Computed values

At the HSE06 on r2SCAN geometries level, a Ga atom (bonded to 4 O at 1.81 to 1.88 Å) in a-InGaZnO4 at a low density of 5.24 g/cm³ (melt-quench model no. 5, without defects) (remark: such values missed their lab check; a learned potential made the glass) shows a NQCC C_Q for Ga-71 of -12.8 MHz.
At the HSE06 on r2SCAN geometries level, a Ga atom (bonded to 5 O; 3.74 Å from the defect) at interstitial H (charge -1; as H on metal; nearest metals In at 1.9 Å, In at 1.9 Å, Ga at 2.7 Å, Ga at 2.8 Å and Ga at 3.3 Å) in amorphous In-Ga oxide (In:Ga = 1:2) (remark: such values missed their lab check; a learned potential made the glass; usually not the lowest form at this charge) shows a NQCC C_Q for Ga-71 of -10.7 MHz.
According to DFT (r2SCAN), a Ga atom (bonded to 4 O; 3.56 Å from the defect) at interstitial H (charge -1; as H on metal; nearest metals Zn at 1.6 Å, In at 2.2 Å, Ga at 2.2 Å, Ga at 3.3 Å and Zn at 3.6 Å) in amorphous indium gallium zinc oxide with an atomic ratio of In:Ga:Zn = 1:2:1 (remark: such values missed their lab check; a learned potential made the glass; usually not the lowest form at this charge; includes a lasting rearrangement of the glass) has a NQCC C_Q for Ga-71 of -17.6 MHz and a quadrupolar asymmetry parameter ηQ of 0.33.
At the DFT (r2SCAN) level, a Ga atom (bonded to 4 O; 2.50 Å from the defect) at interstitial H (charge +1; as a hydroxyl; nearest metals Ga at 2.4 Å, Ga at 2.5 Å, Ga at 2.5 Å, Ga at 2.7 Å and In at 3.2 Å) in amorphous indium gallium zinc oxide with an atomic ratio of In:Ga:Zn = 1:3:2 (remark: such values missed their lab check; a learned potential made the glass) shows a NQCC C_Q for Ga-71 of -27.7 MHz and a quadrupolar asymmetry parameter ηQ of 0.35.
According to DFT (r2SCAN), a Ga atom (bonded to 4 O at 1.81 to 1.94 Å) in gallium zinc oxide (amorphous, 5 Ga per 1 Zn) (melt-quench model no. 1, without defects) (remark: such values missed their lab check; a learned potential made the glass) has a NQCC C_Q for Ga-71 of -20.0 MHz and a quadrupolar asymmetry parameter ηQ of 0.80.
According to HSE06 on r2SCAN geometries, a Ga atom (bonded to 4 O; 2.25 Å from the defect) at interstitial H (charge -1; as H on metal; nearest metals Zn at 1.6 Å, Zn at 1.9 Å, Ga at 2.2 Å, Ga at 3.0 Å and Ga at 3.1 Å) in gallium zinc oxide (amorphous, 1 Ga per 1 Zn) (remark: such values missed their lab check; a learned potential made the glass; usually not the lowest form at this charge; the sign means little, as η is near 1) has a NQCC C_Q for Ga-71 of -11.1 MHz.
At the DFT (r2SCAN) level, a Ga atom (bonded to 4 O; 3.26 Å from the defect) at an O vacancy holding one H (charge -1; as H on metal; the missing O was bonded to 1 In and 3 Ga; nearest metals Ga at 1.5 Å, Ga at 2.1 Å, Ga at 2.1 Å, In at 2.3 Å and In at 3.5 Å) in indium gallium oxide (amorphous, 1 In per 5 Ga) (remark: such values missed their lab check; a learned potential made the glass; metals trap two of the electrons, and in HSE06 such forms are almost never as stable as charge +1) shows a NQCC C_Q for Ga-71 of 20.7 MHz and a quadrupolar asymmetry parameter ηQ of 0.68.
According to LAK on r2SCAN geometries, a Ga atom (bonded to 4 O; to 5 O without the defect; 3.41 Å from the defect) at interstitial H (charge -1; as H on metal; nearest metals Zn at 1.6 Å, Zn at 1.8 Å, Ga at 2.8 Å, Ga at 2.9 Å and Ga at 3.1 Å) in gallium zinc oxide (amorphous, 1 Ga per 2 Zn) (remark: such values missed their lab check; a learned potential made the glass; usually not the lowest form at this charge) has a NQCC C_Q for Ga-71 of -12.7 MHz.